First-principles data

MnCoBi2Sb2 in Pm was studied in DFT (PBEsol), where its magnetic moment equals 0.40 μB per atom.
A sheet of Sb2Se2Te in R3m (1 layer) was studied in rev-vdW-DF2 (remark: doubtful), where its ionisation energy equals 5.70 eV.
Within DFT (PBEsol), the (100) face of scandium orthoaluminate in C2/m (12.3 Å film) is found to have an ionisation energy of 6.50 eV.
The (11-20) face of 2H-zinc monoselenide (4.0 Å film) was studied in DFT (PBEsol), where its avg. NN distance r$_{NN}$ equals 2.361 Å, its film thickness (nucleus to nucleus) equals 2.343 Å and its shortest nearest-neighbor distance equals 2.361 Å.
The (101) surface of C16 Zr2Ni in I4/mcm (8.2 Å film) was studied in MACE-MPA-0 (machine-learned potential), where its surface energy equals 1.72 J/m2.
Neutral Hf on the Pt site in HfSnPtSe$_{6}$ in P3m1 (36-atom cell, from the pure elements) was studied in PBE+D3(BJ), where its formation enthalpy equals -1.89 eV.
Within DFT (PBE), an O atom occupying a N lattice site (next to 4 Al) in InAl$_{2}$N$_{3}$ in Cmc2$_{1}$ (8.33% O) is found to have a unit-cell edge length a of 3.258 Å, a unit-cell parameter b of 17.27 Å, a unit-cell edge length c of 5.298 Å, an average nearest-neighbor distance at the 4-coordinate dopant site of 2.027 Å and a volume change per atom of 1.285 %.
NbW3S4Te4 in Pm was studied in PBE+D3(BJ), where its formation energy equals -0.53 eV atom⁻¹.
Experiment gives bulk Th2Al (C16 (Al2Cu type), I4/mcm) a band gap of 0 eV (a metal, no gap). Within DFT-LDA, the (101) face of Th$_{2}$Al in I4/mcm (13.5 Å film) is found to have a calculated electronic band gap of 0.00 eV.
A neutral vacant In site (site 3 of 3) in In$_{3}$GaO$_{6}$ in R3 (40-atom cell) was studied in DFT (PBE), where its cell spin magnetic moment equals 2.997 μ_B and its largest on-site spin moment equals 0.432 μ_B.
Within MACE-MPA-0 (machine-learned potential), a neutral vacant N site (next to 3 Si) in GeSi$_{5}$N$_{8}$ in I-4 (28-atom cell, from the pure elements) is found to have a formation enthalpy of 4.33 eV.
A Co atom occupying a Ni lattice site in Fe$_{2}$PtNi in P4/mmm (12.5% Co) was studied in DFT (PBEsol), where its density of states within about 0.4 eV of the Fermi energy equals 0.793 states/eV per atom, its spin polarization around the Fermi energy equals -33.54 %, its cell spin magnetic moment equals 52.96 μ_B and its largest on-site spin moment equals 2.780 μ_B.